Calculated properties

Task: estimate the ωB97M-V/SMD//B3LYP-D4 result for OH⁻ attack on the Si-Si bond of Si(NH$_{2}$)$_{3}$-SiH$_{3}$ in water (cluster model of silicon-rich silicon nitride) (associative pathway, 3 additional explicit waters, etchant concentration 1 mol/L) (remark: this method missed its lab check).
Answer: electronic energy ΔE of the prereaction complex referenced to the free reactants -37.5 kJ mol⁻¹, TS1 electronic energy relative to the free reactants (Si-O bond forms) -21.3 kJ mol⁻¹, electronic energy of INT1 (adduct) relative to the isolated reactants -62.1 kJ mol⁻¹, electronic energy of TS2 (Si–Si bond cleavage) relative to separated reactants -55.2 kJ mol⁻¹, E$_{el}$(INT2, bond cleaved, new group on the center) − E$_{el}$(separated reactants) -91.2 kJ mol⁻¹ and electronic energy of TS3 (H transfer) relative to the separated reactants -68.6 kJ mol⁻¹

Task: estimate the ωB97M-V/SMD//B3LYP-D4 result for the cleavage of the Ge–Si bond by HF in water for the Ge(SiH$_{3}$)(OH)$_{2}$-SiH$_{3}$ cluster model of SiGe (direct mechanism with no adduct intermediate, 2 additional explicit waters, etchant concentration 1 mol/L) (remark: this method missed its lab check).
Answer: electronic energy ΔE of the prereaction complex referenced to the free reactants -35.8 kJ mol⁻¹, electronic energy of the first transition state relative to the separated reactants (Ge-F forms, Ge-Si breaks and 2 H transfers) 106.4 kJ/mol, electronic energy of the reaction intermediate (bond broken, new group bound to the centre) relative to the isolated reactants 102.7 kJ mol⁻¹, E$_{el}$(TS2, 2 H transfers) − E$_{el}$(separated reactants) 105.5 kJ mol⁻¹ and electronic energy of the exit-channel complex relative to the separated-reactant asymptote -68.7 kJ mol⁻¹

Q: What does ωB97M-V/SMD//B3LYP-D4 give for the aqueous cleavage of the Si-O bond of SiF-O at a corner of the cage Si4O6, whose other corners bear H (a cluster model of SiO2) by water (helped by H3PO4) (associative pathway, 3 additional explicit waters, etchant concentration 1 mol/L) (remark: this method missed its lab check)?
A: The electronic energy ΔE of the prereaction complex referenced to the free reactants is -32.8 kJ mol⁻¹, the TS1 electronic energy relative to the free reactants (Si-O bond forms) is -24.7 kJ mol⁻¹, the electronic energy of INT1 (adduct) relative to the isolated reactants is -41.2 kJ mol⁻¹, the E$_{el}$(TS2, 2 H transfers) − E$_{el}$(separated reactants) is -19.0 kJ mol⁻¹, the electronic energy of the addition intermediate Int2 relative to the separated-reactant asymptote is -39.9 kJ mol⁻¹ and the relative electronic energy of TS3 (Si–O scission with H transfer, separated reactants = 0) is -26.8 kJ mol⁻¹.

Task: estimate the ωB97M-V/SMD//B3LYP-D4 result for the acid attack by aqueous H$_{3}$O⁺ on Si(OH)$_{3}$-OH that hydrolyzes its Si-O bond (1 additional explicit water molecule(s), etchant 1 mol/L, associative pathway) (remark: this method missed its lab check; with so few waters the separated reactants lie too high, so the etchant seems too reactive).
Answer: electronic energy ΔE of the prereaction complex referenced to the free reactants -32.4 kJ mol⁻¹, electronic energy ΔE of transition state 1 (hydrogen transfer and Si–O bond formation) referenced to the free reactants -0.1 kJ mol⁻¹, electronic energy change on forming the intermediate adduct from the isolated reactants -4.6 kJ mol⁻¹, electronic energy of TS2 (Si-O bond cleavage and H transfer) relative to the separated reactants 5.3 kJ mol⁻¹ and electronic energy of the exit-channel complex relative to the separated-reactant asymptote -32.0 kJ mol⁻¹

Q: What does ωB97M-V/SMD//B3LYP-D4 give for the aqueous cleavage of the B-O bond of B(OH)2-OSi(OH)3 (a cluster model of borosilicate glass) by HF2⁻ (6 further explicit waters, etchant at 1 mol/L, associative path) (remark: this method missed its lab check)?
A: The electronic energy ΔE of the prereaction complex referenced to the free reactants is -57.6 kJ mol⁻¹, the TS1 electronic energy relative to the free reactants (B-F bond forms) is -34.6 kJ mol⁻¹, the electronic energy of INT1 (adduct) relative to the isolated reactants is -66.4 kJ mol⁻¹, the electronic energy of the second transition state (hydrogen transfer) with respect to the isolated reactants is -49.3 kJ mol⁻¹, the electronic energy of the addition intermediate Int2 relative to the separated-reactant asymptote is -49.4 kJ mol⁻¹ and the relative electronic energy of TS3 (B-O scission, separated reactants set to zero) is -39.3 kJ mol⁻¹.

Q: What does ωB97M-V/SMD//B3LYP-D4 give for the aqueous cleavage of the Ge-Si bond of Ge(OH)2-Si on an edge of a ten-atom cage cut from silicon and capped with H, as on a (100) face, with Si elsewhere (a cluster model of SiGe) by HF2⁻ (associative pathway, 3 additional explicit waters, etchant concentration 1 mol/L) (remark: this method missed its lab check)?
A: The electronic energy ΔE of the prereaction complex referenced to the free reactants is -52.5 kJ mol⁻¹, the TS1 electronic energy relative to the free reactants (Ge-F bond forms) is -26.8 kJ mol⁻¹, the electronic energy of INT1 (adduct) relative to the isolated reactants is -40.7 kJ mol⁻¹, the ΔE$_{elec}$ of the Ge–Si bond-breaking transition state TS2 vs. separated reactants is 34.4 kJ mol⁻¹, the E$_{el}$(INT2, bond cleaved, new group on the center) − E$_{el}$(separated reactants) is 29.9 kJ mol⁻¹ and the ΔE(TS3) vs. separated reactants (3 H transfers) is 73.5 kJ mol⁻¹.

Q: What does ωB97M-V/SMD//B3LYP-D4 give for the aqueous cleavage of the Hf-N bond of Hf(OH)3-NHHf(OH)3 (a cluster model of the oxidised surface of a nitride of Hf) by H3PO4 (3 further explicit waters, etchant at 1 mol/L, a path on which the metal first binds the new group) (remark: this method missed its lab check; includes the metal's uptake of water; the metal may hold too few waters; forms with a further bridge, which can be much lower, were left out)?
A: The electronic energy ΔE of the prereaction complex referenced to the free reactants is -264.9 kJ mol⁻¹, the TS1 electronic energy relative to the free reactants (Hf-O bond forms) is -246.8 kJ mol⁻¹, the electronic energy of the first intermediate (bond intact, new non-water ligand on the metal) relative to the separated reactants is -306.8 kJ mol⁻¹, the electronic energy of TS2 (Hf–O bond formation) relative to separated reactants is -292.1 kJ mol⁻¹ and the ΔE$_{elec}$ (separated reactants → Int2, bond intact, new metal-bound group other than H2O) is -325.3 kJ mol⁻¹.

Q: What does ωB97M-V/SMD//B3LYP-D4 give for the aqueous cleavage of the Si-Ge bond of SiH2(OH)-GeH3 (a cluster model of SiGe) by HF2⁻ with NH4⁺ (3 further explicit waters, etchant at 1 mol/L, its parts already together, associative path) (remark: this method missed its lab check)?
A: The electronic energy ΔE of the prereaction complex referenced to the free reactants is -34.2 kJ mol⁻¹, the electronic energy of TS1 (Si–F bond formation and 2 H transfers) relative to the separated reactants is 6.0 kJ mol⁻¹, the electronic energy of INT1 (adduct) relative to the isolated reactants is -21.1 kJ mol⁻¹, the ΔE$_{elec}$ of the Si–Ge bond-breaking transition state TS2 vs. separated reactants is -3.5 kJ mol⁻¹, the E$_{el}$(INT2, bond cleaved, new group on the center) − E$_{el}$(separated reactants) is -16.7 kJ mol⁻¹ and the ΔE(TS3) vs. separated reactants (3 H transfers) is 1.7 kJ mol⁻¹.

Q: What does ωB97M-V/SMD//B3LYP-D4 give for the hydrolysis of the Si–Cl bond in Si(SiH$_{3}$)$_{3}$–Cl (a cluster model of halogen-etched silicon) in aqueous solution (2 additional explicit water molecules, pure water, associative mechanism) (remark: this method missed its lab check)?
A: The electronic energy ΔE of the prereaction complex referenced to the free reactants is -28.3 kJ mol⁻¹, the electronic energy change on forming the intermediate adduct from the isolated reactants is -37.4 kJ mol⁻¹, the electronic energy of TS2 (Si-Cl bond cleavage and H transfer) relative to the separated reactants is -23.2 kJ mol⁻¹ and the electronic energy of the exit-channel complex relative to the separated-reactant asymptote is -30.2 kJ mol⁻¹.

Q: What does ωB97M-V/SMD//B3LYP-D4 give for OH⁻-induced splitting of SiH$_{2}$(GeH$_{3}$)-GeH$_{3}$ (SiGe model cluster) at its Si–Ge bond under aqueous conditions (associative pathway, 4 additional explicit waters, etchant concentration 1 mol/L) (remark: this method missed its lab check)?
A: The electronic energy ΔE of the prereaction complex referenced to the free reactants is -23.8 kJ mol⁻¹, the TS1 electronic energy relative to the free reactants (Si-O bond forms) is -12.5 kJ mol⁻¹, the electronic energy of INT1 (adduct) relative to the isolated reactants is -37.0 kJ mol⁻¹, the E$_{el}$(INT2, bond cleaved, new group on the center) − E$_{el}$(separated reactants) is -53.0 kJ mol⁻¹, the electronic energy of TS3 (H transfer) relative to the separated reactants is -19.5 kJ mol⁻¹ and the electronic energy of the exit-channel complex relative to the separated-reactant asymptote is -108.9 kJ mol⁻¹.

Q: What does ωB97M-V/SMD//B3LYP-D4 give for the Si(OH)$_{3}$-GeH$_{3}$ + HF$_{2}$⁻ + NH$_{4}$⁺ reaction (aqueous, Si-Ge cleavage, SiGe cluster model) (microsolvated by 3 additional H2O, c(preassociated etchant) = 1 mol/L, associative path) (remark: this method missed its lab check)?
A: The electronic energy ΔE of the prereaction complex referenced to the free reactants is -53.6 kJ mol⁻¹, the TS1 electronic energy relative to the free reactants (Si-F bond forms) is -25.6 kJ mol⁻¹, the electronic energy of INT1 (adduct) relative to the isolated reactants is -37.4 kJ mol⁻¹, the ΔE$_{elec}$ of the Si–Ge bond-breaking transition state TS2 vs. separated reactants is -19.7 kJ mol⁻¹, the E$_{el}$(INT2, bond cleaved, new group on the center) − E$_{el}$(separated reactants) is -29.6 kJ mol⁻¹ and the ΔE(TS3) vs. separated reactants (2 H transfers) is -13.1 kJ mol⁻¹.

Task: estimate the ωB97M-V/SMD//B3LYP-D4 result for the aqueous cleavage of the Ge-Ge bond of GeH(GeH3)2-GeH3 (a cluster model of germanium) by NH2O⁻ (3 further explicit waters, etchant at 1 mol/L, direct path with no adduct) (remark: this method missed its lab check).
Answer: electronic energy ΔE of the prereaction complex referenced to the free reactants -29.6 kJ mol⁻¹, electronic energy of the reaction intermediate (bond broken, new group bound to the centre) relative to the isolated reactants 25.9 kJ mol⁻¹, electronic energy of the second transition state (hydrogen transfer) with respect to the isolated reactants 83.0 kJ mol⁻¹ and electronic energy of the exit-channel complex relative to the separated-reactant asymptote -6.0 kJ mol⁻¹

Q: What does ωB97M-V/SMD//B3LYP-D4 give for rupture of the In–O bond of In(OH)$_{2}$(H$_{2}$O)-OIn(OH)$_{2}$(H$_{2}$O) (a molecular model of In$_{2}$O$_{3}$) on attack by acetic acid in water (microsolvated by 3 extra waters, 1 mol/L etchant, metal binds the entering ligand first) (remark: this method missed its lab check; includes the metal's uptake of water; the metal may hold too few waters; forms with a further bridge, which can be much lower, were left out)?
A: The electronic energy ΔE of the prereaction complex referenced to the free reactants is -143.1 kJ mol⁻¹, the electronic energy of the first intermediate (bond intact, new non-water ligand on the metal) relative to the separated reactants is -159.4 kJ mol⁻¹, the electronic energy of TS2 (In–O bond formation) relative to separated reactants is -130.6 kJ mol⁻¹, the ΔE$_{elec}$ (separated reactants → Int2, bond intact, new metal-bound group other than H2O) is -153.7 kJ mol⁻¹ and the relative electronic energy of TS3 (In-O scission, separated reactants set to zero) is -131.6 kJ mol⁻¹.

Q: What does ωB97M-V/SMD//B3LYP-D4 give for the aqueous cleavage of the Si-Si bond of SiF3-SiH2BH3⁻ (a cluster model of boron-doped silicon) by HF (3 further explicit waters, etchant at 1 mol/L) (remark: this method missed its lab check)?
A: The electronic energy ΔE of the prereaction complex referenced to the free reactants is -24.1 kJ mol⁻¹ and the electronic energy of the exit-channel complex relative to the separated-reactant asymptote is -157.0 kJ mol⁻¹.

Q: What does ωB97M-V/SMD//B3LYP-D4 give for the SiH(SiH$_{3}$)(OH)-H + H$_{2}$O$_{2}$ reaction (aqueous Si-H oxidation, cluster model of Si) (3 additional explicit water molecules, 1 M etchant, stepwise oxidation) (remark: this method missed its lab check)?
A: The electronic energy ΔE of the prereaction complex referenced to the free reactants is -32.0 kJ mol⁻¹, the electronic energy ΔE of transition state 1 (hydrogen transfer and Si–O bond formation) referenced to the free reactants is 19.1 kJ mol⁻¹, the electronic energy change on forming the intermediate adduct from the isolated reactants is 18.6 kJ mol⁻¹, the ΔE$_{el}$ of the second saddle point vs. separated reactants, H-O forms, Si-H breaks, O-O breaks and H transfer is 69.7 kJ mol⁻¹ and the electronic energy of the exit-channel complex relative to the separated-reactant asymptote is -487.6 kJ mol⁻¹.

Q: What does ωB97M-V/SMD//B3LYP-D4 give for the aqueous cleavage of the Ge-Ge bond of GeH2-Ge on an edge of a ten-atom cage cut from germanium and capped with H, as on a (100) face (a cluster model of germanium) by HF2⁻ (direct mechanism with no adduct intermediate, 3 additional explicit waters, etchant concentration 1 mol/L) (remark: this method missed its lab check)?
A: The electronic energy ΔE of the prereaction complex referenced to the free reactants is -31.2 kJ mol⁻¹, the electronic energy of the reaction intermediate (bond broken, new group bound to the centre) relative to the isolated reactants is 74.3 kJ mol⁻¹, the electronic energy of the second transition state (hydrogen transfer) with respect to the isolated reactants is 87.9 kJ mol⁻¹ and the electronic energy of the exit-channel complex relative to the separated-reactant asymptote is -11.3 kJ mol⁻¹.

Q: What does ωB97M-V/SMD//B3LYP-D4 give for the aqueous cleavage of the Si-N bond of Si(OH)3-NHSi(NH2)3 (a cluster model of silicon nitride) by OH⁻ (3 further explicit waters, etchant at 1 mol/L, associative path) (remark: this method missed its lab check)?
A: The electronic energy ΔE of the prereaction complex referenced to the free reactants is -82.4 kJ mol⁻¹, the TS1 electronic energy relative to the free reactants (Si-O bond forms) is -42.5 kJ mol⁻¹, the electronic energy of INT1 (adduct) relative to the isolated reactants is -71.1 kJ mol⁻¹, the electronic energy of the second transition state (hydrogen transfer) with respect to the isolated reactants is -23.5 kJ mol⁻¹, the electronic energy of the addition intermediate Int2 relative to the separated-reactant asymptote is -51.2 kJ mol⁻¹ and the relative electronic energy of TS3 (Si–N scission with H transfer, separated reactants = 0) is -43.8 kJ mol⁻¹.

Q: What does ωB97M-V/SMD//B3LYP-D4 give for hydrolytic cleavage of the silicon–oxygen bond of the low-k organosilicate model compound Si(CH$_{3}$)(OH)$_{2}$-OSiH$_{3}$ by H$_{3}$O⁺ in aqueous acid (associative pathway, 2 additional explicit waters, etchant concentration 1 mol/L) (remark: this method missed its lab check; probably too high, as the hydronium must stay beside the bond)?
A: The electronic energy ΔE of the prereaction complex referenced to the free reactants is -35.4 kJ mol⁻¹, the electronic energy ΔE of transition state 1 (hydrogen transfer and Si–O bond formation) referenced to the free reactants is 22.9 kJ mol⁻¹, the electronic energy change on forming the intermediate adduct from the isolated reactants is 18.4 kJ mol⁻¹, the electronic energy of TS2 (Si-O bond cleavage and H transfer) relative to the separated reactants is 28.0 kJ mol⁻¹ and the electronic energy of the exit-channel complex relative to the separated-reactant asymptote is -15.1 kJ mol⁻¹.

Task: estimate the ωB97M-V/SMD//B3LYP-D4 result for the aqueous cleavage of the Si-O bond of Si(SiH3)3-OH (a cluster model of silicon) by OH⁻ (3 further explicit waters, etchant at 1 mol/L, associative path) (remark: this method missed its lab check).
Answer: electronic energy ΔE of the prereaction complex referenced to the free reactants -79.1 kJ mol⁻¹, electronic energy ΔE of transition state 1 (hydrogen transfer and Si–O bond formation) referenced to the free reactants -28.7 kJ mol⁻¹, electronic energy change on forming the intermediate adduct from the isolated reactants -66.3 kJ mol⁻¹, ΔE$_{elec}$ of the Si–O bond-breaking transition state TS2 vs. separated reactants -41.3 kJ mol⁻¹ and electronic energy of the exit-channel complex relative to the separated-reactant asymptote -79.2 kJ mol⁻¹

Q: What does ωB97M-V/SMD//B3LYP-D4 give for the cleavage of the Ga–O bond by H$_{3}$PO$_{4}$ in water for the GaF$_{2}$(H$_{2}$O)-OGa(OH)$_{2}$(H$_{2}$O) cluster model of Ga$_{2}$O$_{3}$ (microsolvated by 3 extra waters, 1 mol/L etchant, metal binds the entering ligand first) (remark: this method missed its lab check; includes the metal's uptake of water; the metal may hold too few waters; forms with a further bridge, which can be much lower, were left out)?
A: The electronic energy ΔE of the prereaction complex referenced to the free reactants is -127.8 kJ mol⁻¹, the TS1 electronic energy relative to the free reactants (Ga-O bond forms) is -105.1 kJ mol⁻¹, the electronic energy, with respect to the isolated reactants, of the intermediate with the bond unbroken and a new group other than H2O bound to the metal centre is -141.5 kJ mol⁻¹, the ΔE$_{elec}$ of the Ga–O bond-breaking transition state TS2 vs. separated reactants is -111.9 kJ mol⁻¹ and the electronic energy of the exit-channel complex relative to the separated-reactant asymptote is -127.1 kJ mol⁻¹.

Task: estimate the ωB97M-V/SMD//B3LYP-D4 result for the aqueous cleavage of the Al-As bond of Al(OH)2(H2O)-AsH2 (a cluster model of AlAs) by OH⁻ (3 further explicit waters, etchant at 1 mol/L, hydrolysis) (remark: this method missed its lab check; includes the metal's uptake of water; the metal may hold too few waters).
Answer: electronic energy ΔE of the prereaction complex referenced to the free reactants -145.0 kJ mol⁻¹, electronic energy of the first transition state relative to the separated reactants (Al-As breaks) -116.3 kJ/mol, electronic energy of the intermediate relative to the separated reactants (with the bond broken and no new group other than water on the metal) -129.8 kJ/mol, electronic energy of the second transition state (hydrogen transfer) with respect to the isolated reactants -121.9 kJ mol⁻¹ and electronic energy of the exit-channel complex relative to the separated-reactant asymptote -197.5 kJ mol⁻¹

Task: estimate the ωB97M-V/SMD//B3LYP-D4 result for the aqueous oxidation of the Si-Si bond of SiH(OSiH3)2-SiH3 (a cluster model of silicon's native oxide) by H2O2 with F⁻ (1 mol dm⁻³ preassociated etchant, 3 further water molecules treated explicitly, oxidation in more than one elementary step) (remark: this method missed its lab check).
Answer: electronic energy ΔE of the prereaction complex referenced to the free reactants -26.2 kJ mol⁻¹, electronic energy ΔE of transition state 1 (hydrogen transfer and Si–O bond formation) referenced to the free reactants -12.8 kJ mol⁻¹, electronic energy change on forming the intermediate adduct from the isolated reactants -17.9 kJ mol⁻¹, electronic energy of the second transition state relative to the separated reactants (Si-O forms, Si-Si breaks and O-O breaks) 19.5 kJ/mol and electronic energy of the exit-channel complex relative to the separated-reactant asymptote -578.0 kJ mol⁻¹

Q: What does ωB97M-V/SMD//B3LYP-D4 give for the aqueous cleavage of the Ti-O bond of Ti(OSiH3)2(OH)-OSiH3 (a cluster model of a silicate of Ti) by acid hydrolysis with H3O⁺ (3 further explicit waters, etchant at 1 mol/L, hydrolysis) (remark: this method missed its lab check; includes the metal's uptake of water; the metal may hold too few waters; forms with a further bridge, which can be much lower, were left out)?
A: The electronic energy ΔE of the prereaction complex referenced to the free reactants is -96.9 kJ mol⁻¹, the ΔE$_{elec}$(TS, Ti–O cleavage) vs. separated reactants is -35.8 kJ mol⁻¹ and the electronic energy of the exit-channel complex relative to the separated-reactant asymptote is -64.3 kJ mol⁻¹.

Task: estimate the ωB97M-V/SMD//B3LYP-D4 result for the aqueous cleavage of the Ge-O bond of Ge(SiH3)3-OH (a cluster model of SiGe) by HF2⁻ (3 further explicit waters, etchant at 1 mol/L, associative path) (remark: this method missed its lab check).
Answer: electronic energy ΔE of the prereaction complex referenced to the free reactants -36.4 kJ mol⁻¹, electronic energy of TS1 (Ge–F bond formation and 2 H transfers) relative to the separated reactants 3.2 kJ mol⁻¹, electronic energy change on forming the intermediate adduct from the isolated reactants -45.8 kJ mol⁻¹ and electronic energy of the exit-channel complex relative to the separated-reactant asymptote -64.3 kJ mol⁻¹

Q: What does ωB97M-V/SMD//B3LYP-D4 give for the aqueous cleavage of the Si-N bond of Si(OSi(OH)3)(OH)2-NHSiH3 (a cluster model of nitride with silica on it) by F⁻ with NH4⁺ (3 further explicit waters, etchant at 1 mol/L, its parts already together, associative path) (remark: this method missed its lab check)?
A: The electronic energy ΔE of the prereaction complex referenced to the free reactants is -75.7 kJ mol⁻¹, the TS1 electronic energy relative to the free reactants (Si-F bond forms) is -51.1 kJ mol⁻¹, the electronic energy of INT1 (adduct) relative to the isolated reactants is -83.5 kJ mol⁻¹, the electronic energy of the second transition state (hydrogen transfer) with respect to the isolated reactants is -41.2 kJ mol⁻¹, the electronic energy of the addition intermediate Int2 relative to the separated-reactant asymptote is -78.2 kJ mol⁻¹ and the electronic energy of TS3 (H transfer) relative to the separated reactants is -58.7 kJ mol⁻¹.

Task: estimate the ωB97M-V/SMD//B3LYP-D4 result for the oxidation of the Si-Si bond of Si(OH)-Si by H$_{2}$O$_{2}$ with HF in water, at a corner of a ten-atom silicon cage capped with H as on a (111) face (cluster model) (1 mol dm⁻³ preassociated etchant, 3 further water molecules treated explicitly, oxidation in more than one elementary step) (remark: this method missed its lab check).
Answer: electronic energy ΔE of the prereaction complex referenced to the free reactants -33.3 kJ mol⁻¹, electronic energy of TS1 (Si–O bond formation and 3 H transfers) relative to the separated reactants 41.2 kJ mol⁻¹, electronic energy change on forming the intermediate adduct from the isolated reactants 30.2 kJ mol⁻¹, electronic energy of the second transition state relative to the separated reactants (Si-O forms, Si-Si breaks, O-O breaks and 3 H transfers) 55.8 kJ/mol and electronic energy of the exit-channel complex relative to the separated-reactant asymptote -541.3 kJ mol⁻¹

Q: What does ωB97M-V/SMD//B3LYP-D4 give for Ge(OH)$_{3}$-OSiH$_{3}$ + F⁻(aq) (Ge–O cleavage, SiGe oxide cluster model) (no additional explicit H2O molecules, 1 mol/L etchant, associative route) (remark: this method missed its lab check; with so few waters the separated reactants lie too high, so the etchant seems too reactive)?
A: The electronic energy ΔE of the prereaction complex referenced to the free reactants is -69.2 kJ mol⁻¹, the TS1 electronic energy relative to the free reactants (Ge-F bond forms) is -66.3 kJ mol⁻¹, the electronic energy change on forming the intermediate adduct from the isolated reactants is -115.3 kJ mol⁻¹, the ΔE$_{elec}$ of the Ge–O bond-breaking transition state TS2 vs. separated reactants is -38.5 kJ mol⁻¹ and the electronic energy of the exit-channel complex relative to the separated-reactant asymptote is -50.1 kJ mol⁻¹.

Q: What does ωB97M-V/SMD//B3LYP-D4 give for the aqueous cleavage of the Si-O bond of SiF3-OAl(OH)3⁻ (a cluster model of a silicate of Al) by F⁻ (associative pathway, 3 additional explicit waters, etchant concentration 1 mol/L) (remark: this method missed its lab check; continuum solvation is poor at so high a charge; includes the metal's uptake of water; the metal may hold too few waters; forms with a further bridge, which can be much lower, were left out)?
A: The electronic energy ΔE of the prereaction complex referenced to the free reactants is -44.3 kJ mol⁻¹, the TS1 electronic energy relative to the free reactants (Si-F bond forms) is -38.6 kJ mol⁻¹, the electronic energy of INT1 (adduct) relative to the isolated reactants is -85.2 kJ mol⁻¹, the electronic energy of TS2 (Si–O bond formation) relative to separated reactants is -54.9 kJ mol⁻¹, the electronic energy of the addition intermediate Int2 relative to the separated-reactant asymptote is -62.1 kJ mol⁻¹ and the ΔE(TS3) vs. separated reactants (2 H transfers) is -27.3 kJ mol⁻¹.

Q: What does ωB97M-V/SMD//B3LYP-D4 give for Si(SiH$_{3}$)$_{3}$-H + HF (Si-H cleavage in water, Si cluster model) (1 extra explicit H2O, 1 M etchant, direct path, no adduct) (remark: this method missed its lab check)?
A: The electronic energy ΔE of the prereaction complex referenced to the free reactants is -11.3 kJ mol⁻¹, the transition-state electronic energy relative to separated reactants, Si-F bond making, Si-H scission and 2 H transfers is 111.8 kJ mol⁻¹ and the electronic energy of the exit-channel complex relative to the separated-reactant asymptote is -52.0 kJ mol⁻¹.

Q: What does ωB97M-V/SMD//B3LYP-D4 give for OH⁻-induced splitting of Si(OSiH$_{3}$)F$_{2}$-OSiH$_{3}$ (SiO$_{2}$ model cluster) at its Si–O bond under aqueous conditions (associative pathway, 4 additional explicit waters, etchant concentration 1 mol/L) (remark: this method missed its lab check)?
A: The electronic energy ΔE of the prereaction complex referenced to the free reactants is -36.5 kJ mol⁻¹, the electronic energy ΔE of transition state 1 (hydrogen transfer and Si–O bond formation) referenced to the free reactants is -31.7 kJ mol⁻¹, the electronic energy change on forming the intermediate adduct from the isolated reactants is -137.6 kJ mol⁻¹, the ΔE$_{elec}$ of the Si–O bond-breaking transition state TS2 vs. separated reactants is -65.3 kJ mol⁻¹ and the electronic energy of the exit-channel complex relative to the separated-reactant asymptote is -128.1 kJ mol⁻¹.

Q: What does ωB97M-V/SMD//B3LYP-D4 give for the aqueous cleavage of the Ge-Si bond of GeH2(SiH3)-SiH3 (a cluster model of SiGe) by water (4 further explicit waters, in pure water, direct path with no adduct) (remark: this method missed its lab check)?
A: The electronic energy ΔE of the prereaction complex referenced to the free reactants is -22.8 kJ mol⁻¹, the electronic energy of the reaction intermediate (bond broken, new group bound to the centre) relative to the isolated reactants is 139.1 kJ mol⁻¹, the electronic energy of TS2 (Ge-O bond cleavage and H transfer) relative to the separated reactants is 145.0 kJ mol⁻¹ and the electronic energy of the exit-channel complex relative to the separated-reactant asymptote is -9.9 kJ mol⁻¹.

Q: What does ωB97M-V/SMD//B3LYP-D4 give for H$_{3}$O⁺-mediated Hf–O bond hydrolysis in Hf(OH)F$_{2}$–OHf(OH)$_{3}$ (HfO$_{2}$ cluster model) in aqueous solution (reactants plus 3 explicit H2O, etchant conc. 1 M, hydrolysis route) (remark: this method missed its lab check; includes the metal's uptake of water; the metal may hold too few waters; forms with a further bridge, which can be much lower, were left out)?
A: The electronic energy ΔE of the prereaction complex referenced to the free reactants is -219.8 kJ mol⁻¹, the ΔE$_{elec}$(TS, Hf–O cleavage) vs. separated reactants is -149.6 kJ mol⁻¹ and the electronic energy of the exit-channel complex relative to the separated-reactant asymptote is -170.0 kJ mol⁻¹.